Computed values

r²SCAN predicts that orthorhombic europium(II) metaborate (Fdd2) (remark: the magnetic order is undecided) has a magnetization M of 1.00 μ_B/atom.

HSE predicts that monoclinic lutetium nickelate has a magnetization M of 0.20 μ_B/atom.

r²SCAN predicts that pyrite-type manganese ditelluride has a magnetization M of 0.00 μ_B/atom.

r²SCAN predicts that LuMnFeO4 (P2/m) has a magnetization M of 0.00 μ_B/atom.